Calculations on a two-dimensional crystal of Sn₂GeSe₆ (strained +1.5% along both in-plane axes) with PET-OMat-S (machine-learned potential) yield a strain energy of 4.336 meV atom⁻¹ and a mean normal membrane stress (tension positive) of 1.076 N/m.